Simulation summary

Crystal & Case & Functional & Remark & Stable charge state q at E$_F$ = E$_V$ (Al$_{0.25}$Ga$_{0.75}$N) [e] & Thermodynamically stable charge state at E$_F$ = E$_{CBM}$ in Al$_{0.25}$Ga$_{0.75}$N [e] \\
\hline
O vacancy in the near-interface region of SiO$_2$ on polar-face Al$_{0.25}$Ga$_{0.75}$N & a-SiO$_2$/Al$_{0.25}$Ga$_{0.75}$N(000$\bar{1}$) N-face, interface 2, 4.1 Å into the a-SiO$_2$, site bonded to 2 Si & TASK & one site in one model; shallow levels aren't counted & 2 & 0.00 \\
nitrogen vacancy near the Al$_2$O$_3$/Al$_{0.25}$Ga$_{0.75}$N(0001) interface & interface 1 (Al$_2$O$_3$ on Ga-polar Al$_{0.25}$Ga$_{0.75}$N(0001)), 1.5 Å into the Al$_{0.25}$Ga$_{0.75}$N & HISS & one site in one model; shallow levels aren't counted; the defect moves or rebonds away from this site; a lower state of another sort isn't counted & 3 & -1 \\